compound; symmetry; method; result; experiment
Ta₅Ru; C2/m; r²SCAN; "mean linear thermal expansion at 300 K in the full quasi-harmonic approximation by r2SCAN 6.1 10⁻⁶/K; share of the positive part of the expansion at 300 K that modes with a negative Grüneisen parameter cancel, by r2SCAN 0.00 %"; -
FeSi₄P₄; P1; r²SCAN; "mean linear thermal expansion at 300 K in the full quasi-harmonic approximation by r2SCAN 5.6 10⁻⁶/K; share of the positive part of the expansion at 300 K that modes with a negative Grüneisen parameter cancel, by r2SCAN 0.00 %"; -
V3Ga2N; P4132; r2SCAN+rVV10; "mean linear thermal expansion at 300 K in the full quasi-harmonic approximation by r2SCAN 8.9 10⁻⁶/K; share of the positive part of the expansion at 300 K that modes with a negative Grüneisen parameter cancel, by r2SCAN 0.00 %"; -
ScV6Ge6; P6/mmm; r²SCAN; "mean linear thermal expansion at 300 K in the full quasi-harmonic approximation by r2SCAN 12.7 10⁻⁶/K; share of the positive part of the expansion at 300 K that modes with a negative Grüneisen parameter cancel, by r2SCAN 0.00 %"; -
spinel ZnCo₂O₄; -; r²SCAN; "mean linear thermal expansion at 300 K in the full quasi-harmonic approximation by r2SCAN 5.0 10⁻⁶/K; share of the positive part of the expansion at 300 K that modes with a negative Grüneisen parameter cancel, by r2SCAN 1 %"; -
MgGaAlO₄; P4₁22; r²SCAN; "mean linear thermal expansion at 300 K in the full quasi-harmonic approximation by r2SCAN 5.8 10⁻⁶/K; share of the positive part of the expansion at 300 K that modes with a negative Grüneisen parameter cancel, by r2SCAN 0.00 %"; -
Y₄TlS₂; Cmcm; r²SCAN; "mean linear thermal expansion at 300 K in the full quasi-harmonic approximation by r2SCAN 11.3 10⁻⁶/K; share of the positive part of the expansion at 300 K that modes with a negative Grüneisen parameter cancel, by r2SCAN 0.00 %"; -
Zr₅Sn₃N; P6₃/mcm; r²SCAN; "mean linear thermal expansion at 300 K in the full quasi-harmonic approximation by r2SCAN 10.0 10⁻⁶/K; share of the positive part of the expansion at 300 K that modes with a negative Grüneisen parameter cancel, by r2SCAN 0.00 %"; -
BaCuSn₃; I4mm; r2SCAN+rVV10; "mean linear thermal expansion at 300 K in the full quasi-harmonic approximation by r2SCAN 18.0 10⁻⁶/K; share of the positive part of the expansion at 300 K that modes with a negative Grüneisen parameter cancel, by r2SCAN 0.00 %"; -
ZrAgIn₂; P4/mmm; r²SCAN; "mean linear thermal expansion at 300 K in the full quasi-harmonic approximation by r2SCAN 15.1 10⁻⁶/K; share of the positive part of the expansion at 300 K that modes with a negative Grüneisen parameter cancel, by r2SCAN 0.00 %"; -
Sc₂ZrN₃; Immm; r²SCAN; "mean linear thermal expansion at 300 K in the full quasi-harmonic approximation by r2SCAN 7.1 10⁻⁶/K; share of the positive part of the expansion at 300 K that modes with a negative Grüneisen parameter cancel, by r2SCAN 0.00 %"; -
B3 BeS; -; r²SCAN; "mean linear thermal expansion at 300 K in the full quasi-harmonic approximation by r2SCAN 6.8 10⁻⁶/K; share of the positive part of the expansion at 300 K that modes with a negative Grüneisen parameter cancel, by r2SCAN 0.00 %"; -
MgHf₃N₄; Pm-3m; r²SCAN; "mean linear thermal expansion at 300 K in the full quasi-harmonic approximation by r2SCAN 6.6 10⁻⁶/K; share of the positive part of the expansion at 300 K that modes with a negative Grüneisen parameter cancel, by r2SCAN 0.00 %"; -
ZrPtSi; Pnma; r²SCAN; "mean linear thermal expansion at 300 K in the full quasi-harmonic approximation by r2SCAN 8.5 10⁻⁶/K; share of the positive part of the expansion at 300 K that modes with a negative Grüneisen parameter cancel, by r2SCAN 0.00 %"; -
ordered Ba₀.₅Ca₀.₅O; R-3m; r²SCAN; "mean linear thermal expansion at 300 K in the full quasi-harmonic approximation by r2SCAN 16.5 10⁻⁶/K; share of the positive part of the expansion at 300 K that modes with a negative Grüneisen parameter cancel, by r2SCAN 0.00 %"; -
Ti₄CN₃; R-3m; r²SCAN; "mean linear thermal expansion at 300 K in the full quasi-harmonic approximation by r2SCAN 7.3 10⁻⁶/K; share of the positive part of the expansion at 300 K that modes with a negative Grüneisen parameter cancel, by r2SCAN 0.00 %"; -
WC-type HfS; P-6m2; r²SCAN; "mean linear thermal expansion at 300 K in the full quasi-harmonic approximation by r2SCAN 7.2 10⁻⁶/K; share of the positive part of the expansion at 300 K that modes with a negative Grüneisen parameter cancel, by r2SCAN 0.00 %"; -
Ti₂PtN; Cmcm; r²SCAN; "mean linear thermal expansion at 300 K in the full quasi-harmonic approximation by r2SCAN 7.8 10⁻⁶/K; share of the positive part of the expansion at 300 K that modes with a negative Grüneisen parameter cancel, by r2SCAN 0.00 %"; -
Nb₃Si₂; P4/mbm; r²SCAN; "mean linear thermal expansion at 300 K in the full quasi-harmonic approximation by r2SCAN 6.7 10⁻⁶/K; share of the positive part of the expansion at 300 K that modes with a negative Grüneisen parameter cancel, by r2SCAN 0.00 %"; -
Cu₂SiSe₂S; Cmc2₁; r2SCAN+rVV10; "mean linear thermal expansion at 300 K in the full quasi-harmonic approximation by r2SCAN 10.5 10⁻⁶/K; share of the positive part of the expansion at 300 K that modes with a negative Grüneisen parameter cancel, by r2SCAN 4 %"; -
cubic BaSnO₃; -; r²SCAN; "mean linear thermal expansion at 300 K in the full quasi-harmonic approximation by r2SCAN 9.5 10⁻⁶/K; share of the positive part of the expansion at 300 K that modes with a negative Grüneisen parameter cancel, by r2SCAN 0.00 %"; linear thermal expansion coefficient 9.3 10⁻⁶/K (cubic, ceramic, 300 to 1773 K, about 95% dense, dilatometry)
ZnGa₂SiAs₄; I-42m; r2SCAN+rVV10; "mean linear thermal expansion at 300 K in the full quasi-harmonic approximation by r2SCAN 6.3 10⁻⁶/K; share of the positive part of the expansion at 300 K that modes with a negative Grüneisen parameter cancel, by r2SCAN 7 %"; -
orthorhombic YAlO₃; -; r²SCAN; "mean linear thermal expansion at 300 K in the full quasi-harmonic approximation by r2SCAN 7.1 10⁻⁶/K; share of the positive part of the expansion at 300 K that modes with a negative Grüneisen parameter cancel, by r2SCAN 0.00 %"; linear thermal expansion coefficient 9 10⁻⁶/K (perovskite, single crystal)
NaCl-type YBi; -; r2SCAN+rVV10; "mean linear thermal expansion at 300 K in the full quasi-harmonic approximation by r2SCAN 11.1 10⁻⁶/K; share of the positive part of the expansion at 300 K that modes with a negative Grüneisen parameter cancel, by r2SCAN 0.00 %"; -
Ca₂Rh₃As₃; Immm; r²SCAN; "mean linear thermal expansion at 300 K in the full quasi-harmonic approximation by r2SCAN 13.7 10⁻⁶/K; share of the positive part of the expansion at 300 K that modes with a negative Grüneisen parameter cancel, by r2SCAN 3 %"; -
Rh3Tl2S2; R-3m; r2SCAN+rVV10; "mean linear thermal expansion at 300 K in the full quasi-harmonic approximation by r2SCAN 17.4 10⁻⁶/K; share of the positive part of the expansion at 300 K that modes with a negative Grüneisen parameter cancel, by r2SCAN 0.00 %; lowest thermal expansion in any direction at 300 K by r2SCAN 8.7 10⁻⁶/K; highest thermal expansion in any direction at 300 K by r2SCAN 27.5 10⁻⁶/K"; -
Sc₅Se₇; P-1; r2SCAN+rVV10; "mean linear thermal expansion at 300 K in the full quasi-harmonic approximation by r2SCAN 12.8 10⁻⁶/K; share of the positive part of the expansion at 300 K that modes with a negative Grüneisen parameter cancel, by r2SCAN 0.00 %"; -
LaPt4B; P6/mmm; r²SCAN; "mean linear thermal expansion at 300 K in the full quasi-harmonic approximation by r2SCAN 10.4 10⁻⁶/K; share of the positive part of the expansion at 300 K that modes with a negative Grüneisen parameter cancel, by r2SCAN 0.00 %"; -
orthorhombic Cu₂GeSe₃; -; r²SCAN; "mean linear thermal expansion at 300 K in the full quasi-harmonic approximation by r2SCAN 12.0 10⁻⁶/K; share of the positive part of the expansion at 300 K that modes with a negative Grüneisen parameter cancel, by r2SCAN 7 %"; linear thermal expansion coefficient 8.4 10⁻⁶/K (300 K)
HfZrRh2; Cmcm; r²SCAN; "mean linear thermal expansion at 300 K in the full quasi-harmonic approximation by r2SCAN 7.7 10⁻⁶/K; share of the positive part of the expansion at 300 K that modes with a negative Grüneisen parameter cancel, by r2SCAN 0.00 %"; -
SrLaMgRuO₆; Pc; r²SCAN; "mean linear thermal expansion at 300 K in the full quasi-harmonic approximation by r2SCAN 8.3 10⁻⁶/K; share of the positive part of the expansion at 300 K that modes with a negative Grüneisen parameter cancel, by r2SCAN 0.00 %"; -
Ca2LaSi4; Immm; r²SCAN; "mean linear thermal expansion at 300 K in the full quasi-harmonic approximation by r2SCAN 14.0 10⁻⁶/K; share of the positive part of the expansion at 300 K that modes with a negative Grüneisen parameter cancel, by r2SCAN 0.00 %"; -